{"compound": "rutile SnO₂", "system": "Co interstitial migration, path: the lowest for long-range travel along one line, charge +3", "method": "HSE", "remark": "a change of spin could lower the barrier; the supercell may bias an open shell's anisotropy; not checked against measurements", "minimum eigenvalue of ΔPij = Pij(saddle) − ⟨Pij(ground state)⟩, averaged over orientations, P being the elastic dipole tensor (positive for expansion) [eV]": 4.8, "intermediate principal value of the saddle-point elastic dipole tensor relative to the orientation-averaged ground state (positive = expansive) [eV]": 5.9, "ΔP_max, largest principal elastic dipole of the transition state after subtracting the orientation-averaged ground-state dipole (positive for dilatation of the crystal) [eV]": 5.9}
{"compound": "cubic BAs", "system": "K interstitial migration, path: the lowest for long-range travel, charge +1", "method": "r²SCAN", "remark": "not checked against measurements", "minimum eigenvalue of ΔPij = Pij(saddle) − ⟨Pij(ground state)⟩, averaged over orientations, P being the elastic dipole tensor (positive for expansion) [eV]": -11.8, "intermediate principal value of the saddle-point elastic dipole tensor relative to the orientation-averaged ground state (positive = expansive) [eV]": -6.4, "ΔP_max, largest principal elastic dipole of the transition state after subtracting the orientation-averaged ground-state dipole (positive for dilatation of the crystal) [eV]": 20.9}
{"compound": "3C-SiC", "space_group": "F-43m, #216", "system": "Mo interstitial migration, path: the lowest for long-range travel, charge +1", "method": "r²SCAN", "remark": "not checked against measurements", "minimum eigenvalue of ΔPij = Pij(saddle) − ⟨Pij(ground state)⟩, averaged over orientations, P being the elastic dipole tensor (positive for expansion) [eV]": -2.6, "intermediate principal value of the saddle-point elastic dipole tensor relative to the orientation-averaged ground state (positive = expansive) [eV]": -1.7, "ΔP_max, largest principal elastic dipole of the transition state after subtracting the orientation-averaged ground-state dipole (positive for dilatation of the crystal) [eV]": 5.2}
{"compound": "alpha-quartz GeO2", "space_group": "P3121", "system": "C migration by the vacancy mechanism, path: the lowest for long-range travel, on O's site, paired with a vacancy of O, charge 0", "method": "HSE", "remark": "a rival form or path lies close; the supercell may bias an open shell's anisotropy; not checked against measurements", "minimum eigenvalue of ΔPij = Pij(saddle) − ⟨Pij(ground state)⟩, averaged over orientations, P being the elastic dipole tensor (positive for expansion) [eV]": -0.5, "intermediate principal value of the saddle-point elastic dipole tensor relative to the orientation-averaged ground state (positive = expansive) [eV]": 1.5, "ΔP_max, largest principal elastic dipole of the transition state after subtracting the orientation-averaged ground-state dipole (positive for dilatation of the crystal) [eV]": 8.0}
{"compound": "zinc-blende GaAs", "space_group": "F-43m, #216", "system": "Cr interstitial migration, path: the lowest for long-range travel, charge +1", "method": "r²SCAN", "remark": "this method missed its lab check", "minimum eigenvalue of ΔPij = Pij(saddle) − ⟨Pij(ground state)⟩, averaged over orientations, P being the elastic dipole tensor (positive for expansion) [eV]": 0.5, "intermediate principal value of the saddle-point elastic dipole tensor relative to the orientation-averaged ground state (positive = expansive) [eV]": 3.5, "ΔP_max, largest principal elastic dipole of the transition state after subtracting the orientation-averaged ground-state dipole (positive for dilatation of the crystal) [eV]": 3.5}
{"compound": "CuAu-I ordered InGaAs₂", "system": "Pd interstitial migration, an ordered alloy, path: the lowest for long-range travel within one plane, charge 0", "method": "HSE", "remark": "a rival form or path lies close; not checked against measurements", "minimum eigenvalue of ΔPij = Pij(saddle) − ⟨Pij(ground state)⟩, averaged over orientations, P being the elastic dipole tensor (positive for expansion) [eV]": 0.0, "intermediate principal value of the saddle-point elastic dipole tensor relative to the orientation-averaged ground state (positive = expansive) [eV]": 1.4, "ΔP_max, largest principal elastic dipole of the transition state after subtracting the orientation-averaged ground-state dipole (positive for dilatation of the crystal) [eV]": 3.8}